Calculations on Ta((CH$_{3}$)$_{3}$CN)(N(CH$_{3}$)$_{2}$)3 + H$_{2}$O → Ta((CH$_{3}$)$_{3}$CNH)(N(CH$_{3}$)$_{2}$)3(OH) (addition, gas phase) with ωB97X-D3(BJ) yield a S(TS) − S(separated reactants) at 298 K and 1 bar on the singlet spin surface of -149.3 J/(mol K) and a vibrational zero-point component of Δ‡H on the singlet PES referenced to the separated reactants of -2.0 kJ mol⁻¹. With ωB97X-D3(BJ), we obtain for the gas-phase protolysis ZnCl2 + HI → ZnClI + HCl a S(TS) − S(separated reactants) at 298 K and 1 bar on the singlet spin surface of -119.8 J/(mol K) and a vibrational zero-point component of Δ‡H on the singlet PES referenced to the separated reactants of -2.6 kJ mol⁻¹.